Simulation summary

Compound	Symmetry	Theory	Result
monoclinic VTi	P2$_{1}$/m	r2SCAN	Ti 3d PDOS at E$_{F}$ (states/eV/Ti atom) 1.00; V 3d PDOS at E$_{F}$ (states/eV/V atom) 0.78
orthorhombic RhSr$_{3}$Ge$_{3}$	Cmcm	r2SCAN	Sr 4d PDOS at E$_{F}$ (states/eV/Sr atom) 0.33; Rh 4d PDOS at E$_{F}$ (states/eV/Rh atom) 0.92; Ge 4s PDOS at E$_{F}$ (states/eV/Ge atom) 0.022; Ge 4p PDOS at E$_{F}$ (states/eV/Ge atom) 0.53
cubic Pt$_{7}$Pd$_{6}$Y$_{4}$	Im$\bar{3}$m	r2SCAN	Y 4d PDOS at E$_{F}$ (states/eV/Y atom) 0.21; Pd 4d PDOS at E$_{F}$ (states/eV/Pd atom) 0.24; Pt 5d PDOS at E$_{F}$ (states/eV/Pt atom) 0.29
monoclinic Pd$_{3}$NiTiZrHfAs$_{4}$	Pm	r2SCAN	Hf 5d PDOS at E$_{F}$ (states/eV/Hf atom) 0.12; Zr 4d PDOS at E$_{F}$ (states/eV/Zr atom) 0.12; Ti 3d PDOS at E$_{F}$ (states/eV/Ti atom) 0.28; Ni 3d PDOS at E$_{F}$ (states/eV/Ni atom) 0.16; Pd 4d PDOS at E$_{F}$ (states/eV/Pd atom) 0.056; As 4s PDOS at E$_{F}$ (states/eV/As atom) 0.003